Calculated properties

crystal; symmetry; theory; remark; net magnetic moment [μB/atom]
Na₂Tb₃Mg₂Zr₂B₈; #164; DFT (r2SCAN); 4f moments left out; 0.00
Ba₈ScHf₃Ta₄O₂₄; #221; DFT (r2SCAN); -; 0.00
lanthanum iridium oxide LaIrO₃; #62; r2SCANh; -; 0.00
Si₃Se₂S₄; #72; r2SCAN+rVV10; -; 0.00
Zr6TaIn3C6Bi2; Pm; r2SCAN+rVV10; -; 0.00
WSi2N4; P63/mmc; DFT (r2SCAN); -; 0.00
TaNi2Os; Cmcm; DFT (r2SCAN); -; 0.00
K₂TeSe₂; #36; r2SCAN+rVV10; -; 0.00
Hf₄ZnC₃Br; #11; DFT (r2SCAN); -; 0.00
Zr₃Si₄SbSe; #38; DFT (r2SCAN); -; 0.00
zirconium titanium zinc antimonide Zr₄TiZnSb₂; #140; DFT (r2SCAN); -; 0.00
half-Heusler NbIrSn; -; DFT (r2SCAN); -; 0.00
La₃BeCN₂; #123; DFT (r2SCAN); -; 0.00
WMn₁₁P₂₃N; #1; DFT (r2SCAN); the magnetic order is undecided; 0.05
GeTeSe; #33; r2SCAN+rVV10; -; 0.00
Ni₂GeMoRe₂O₁₄; #163; r2SCAN+U+rVV10; -; 0.00
LiNi₅Sn₃ intermetallic; #193; DFT (r2SCAN); -; 0.00
beta-uranyl sulfate; -; DFT (r2SCAN); -; 0.00
LaReO₄(CO₃); #45; r2SCAN+rVV10; -; 0.00
Be₂SiS₂Br₄; #72; DFT (r2SCAN); -; 0.00
Pd3Te2; P21/m; DFT (r2SCAN); -; 0.00
potassium cobalt silicide KCo₄Si₈; #164; DFT (r2SCAN); -; 0.00
CsRbTaVN₄; #82; r2SCAN+rVV10; -; 0.00
silver cadmium oxide Ag₂₄Cd₇O₃₂; #197; DFT (r2SCAN); -; 0.00